Calculated properties

According to r2SCAN meta-GGA, orthorhombic Ti4MoCo [Cmmm, #65] has a calculated density of 6.14 g cm⁻³, an energy relative to competing phases of 60 meV per atom, a cohesive energy Ec of 4.97 eV per atom and a DOS at EF of 0.59 per eV per atom.
At the r2SCAN meta-GGA level, triclinic Fe3Sn2Ge3 [P-1, #2] shows a calculated density of 7.42 g cm⁻³, an energy relative to competing phases of 278 meV per atom, a cohesive energy Ec of 3.78 eV per atom and a DOS at EF of 0.46 per eV per atom.
According to r2SCAN meta-GGA, tetragonal LaPt3Si [P4mm, #99] has a calculated density of 13.33 g cm⁻³, an energy relative to competing phases of -51 meV per atom, a cohesive energy Ec of 6.30 eV per atom and a DOS at EF of 0.62 per eV per atom.
According to revTPSS, rhombohedral Ti5NbFe4 [R-3m, #166] has a calculated density of 6.89 g cm⁻³ and a DOS at EF of 0.94 per eV per atom.
According to r2SCAN meta-GGA, tetragonal CoSn2 [I4/mcm, #140] has a calculated density of 9.04 g cm⁻³, an energy relative to competing phases of 112 meV per atom, a cohesive energy Ec of 3.64 eV per atom and a DOS at EF of 0.29 per eV per atom.
At the vdW-DF3-opt2 level, tetragonal Bi2OSe2 [P4/nmm, #129] shows a calculated density of 8.13 g cm⁻³ and an energy relative to competing phases of 36 meV per atom.
According to r²SCAN+U, orthorhombic KV3O7 [Pmmn, #59] has a calculated density of 3.08 g cm⁻³.
At the r2SCAN meta-GGA level, Sr4Al6O12Te sodalite shows a calculated density of 3.33 g cm⁻³, an energy relative to competing phases of -14 meV per atom and a cohesive energy Ec of 6.06 eV per atom.
According to r2SCAN meta-GGA, tetragonal Ti3Si2 [P4/mbm, #127] has a calculated density of 4.38 g cm⁻³, an energy relative to competing phases of 13 meV per atom, a cohesive energy Ec of 5.46 eV per atom and a DOS at EF of 0.75 per eV per atom.
At the r²SCAN+rVV10 level, MgAl2SiN4 [I-42m] shows a calculated density of 3.22 g cm⁻³, an energy relative to competing phases of 42 meV per atom and a cohesive energy Ec of 5.67 eV per atom.
According to r2SCAN meta-GGA, thortveitite-type In2Ge2O7 [C2/m, #12] has a calculated density of 5.66 g cm⁻³, an energy relative to competing phases of -5 meV per atom and a cohesive energy Ec of 4.79 eV per atom.
At the r²SCAN+rVV10 level, monoclinic CsNbSBr4 [C2, #5] shows a calculated density of 4.25 g cm⁻³, an energy relative to competing phases of 27 meV per atom and a cohesive energy Ec of 3.72 eV per atom.
According to r2SCAN meta-GGA, orthorhombic NbVCo [Amm2, #38] has a calculated density of 8.06 g cm⁻³, an energy relative to competing phases of 21 meV per atom, a cohesive energy Ec of 5.39 eV per atom and a DOS at EF of 0.86 per eV per atom.
According to r2SCAN meta-GGA, MgTiF6 [R-3] has a calculated density of 2.92 g cm⁻³, an energy relative to competing phases of -63 meV per atom and a cohesive energy Ec of 5.22 eV per atom.
At the r²SCAN+U+rVV10 level, AgCoPO4 [P-1] shows a calculated density of 5.42 g cm⁻³ and an energy relative to competing phases of -16 meV per atom.
In the lab, LiBi (P4/mmm) shows a density of 7.43 g/cm³ (tetragonal, X-ray). At the r²SCAN+rVV10 level, CuAu-type LiBi shows a calculated density of 7.60 g cm⁻³, an energy relative to competing phases of 12 meV per atom, a cohesive energy Ec of 2.49 eV per atom and a DOS at EF of 0.31 per eV per atom.
At the r2SCAN meta-GGA level, PbZrO4 [P2/c] shows a calculated density of 7.64 g cm⁻³, an energy relative to competing phases of 35 meV per atom and a cohesive energy Ec of 5.63 eV per atom.
According to r²SCAN+rVV10, tetragonal Sr3SiO5 [P4/ncc, #130] (spin-paired calculation) has a calculated density of 4.82 g cm⁻³ and a cohesive energy Ec of 6.05 eV per atom.
At the r2SCAN meta-GGA level, hexagonal FeGe [P6/mmm, #191] shows a calculated density of 7.27 g cm⁻³, an energy relative to competing phases of 58 meV per atom, a cohesive energy Ec of 4.26 eV per atom and a DOS at EF of 0.64 per eV per atom.
According to vdW-DF-cx, monoclinic Tl2Ag2GeTe4 [P2/c, #13] has a calculated density of 7.56 g cm⁻³, an energy relative to competing phases of 44 meV per atom and a DOS at EF of 0.14 per eV per atom.
At the r2SCAN meta-GGA level, cubic BaPtSi [P213, #198] shows a calculated density of 8.04 g cm⁻³, an energy relative to competing phases of -170 meV per atom, a cohesive energy Ec of 5.21 eV per atom and a DOS at EF of 0.20 per eV per atom.
At the r²SCAN+rVV10 level, AgVAs2S6 [P1] shows a calculated density of 3.92 g cm⁻³, an energy relative to competing phases of 115 meV per atom and a cohesive energy Ec of 3.59 eV per atom.
According to r²SCAN+rVV10, monoclinic Sc2Se2S [C2/m, #12] has a calculated density of 4.08 g cm⁻³, an energy relative to competing phases of 7 meV per atom and a cohesive energy Ec of 5.43 eV per atom.
At the r2SCAN meta-GGA level, monoclinic CsLi2(OH)3 [P21/m, #11] shows a calculated density of 3.22 g cm⁻³, an energy relative to competing phases of -21 meV per atom and a cohesive energy Ec of 3.74 eV per atom.
According to r2SCAN meta-GGA, tetragonal Sr2OTe [P4/nmm, #129] has a calculated density of 4.24 g cm⁻³, an energy relative to competing phases of 255 meV per atom and a cohesive energy Ec of 4.43 eV per atom.
At the r2SCAN meta-GGA level, orthorhombic Pt4Si [Pbcm, #57] shows a calculated density of 17.83 g cm⁻³, an energy relative to competing phases of 132 meV per atom, a cohesive energy Ec of 5.83 eV per atom and a DOS at EF of 0.47 per eV per atom.
At the r2SCAN meta-GGA level, Li2GeTe3 [Cc] shows a calculated density of 4.26 g cm⁻³, an energy relative to competing phases of 22 meV per atom and a cohesive energy Ec of 2.92 eV per atom.
According to r2SCAN meta-GGA, hexagonal DyAgSn [P63mc, #186] has a calculated density of 9.14 g cm⁻³, an energy relative to competing phases of -88 meV per atom and a DOS at EF of 0.12 per eV per atom.
At the r2SCAN meta-GGA level, monoclinic SrCa5O6 [C2/m, #12] shows a calculated density of 3.71 g cm⁻³, an energy relative to competing phases of 19 meV per atom and a cohesive energy Ec of 5.59 eV per atom.
Experimentally, HfC (Fm-3m) has a density of 12.7 g/cm³ (ceramic, 298 K) and a cohesive energy of 380 kcal/mol. According to r2SCAN meta-GGA, rocksalt HfC has a calculated density of 12.66 g cm⁻³, an energy relative to competing phases of -79 meV per atom, a cohesive energy Ec of 8.07 eV per atom and a DOS at EF of 0.12 per eV per atom.
According to r2SCAN meta-GGA, hexagonal BaAl(BO3)F2 [P-62c, #190] has a calculated density of 4.47 g cm⁻³, an energy relative to competing phases of -21 meV per atom and a cohesive energy Ec of 6.21 eV per atom.
According to r2SCAN meta-GGA, orthorhombic YMgCo2Ni2 [Imm2, #44] has a calculated density of 6.74 g cm⁻³, an energy relative to competing phases of 29 meV per atom, a cohesive energy Ec of 4.29 eV per atom and a DOS at EF of 0.43 per eV per atom.